First-principles data

one extra H2O molecule (intact or dissociated into two OH groups) in low-density a-InGaZnO4 (5.53 g/cm³), at a site beside a void where it rests at charge 0 as two hydroxyls, with O bonded to In at 2.11 Å, In at 2.16 Å, and O bonded to Ga at 1.89 Å, Zn at 2.02 Å by HSE06 (relaxed in HSE06) (remark: a learned potential made the glass; not checked against measurements, and a related check on crystals missed; one site in one model) => energy difference ΔE (two hydroxyls minus intact molecule) -0.82 eV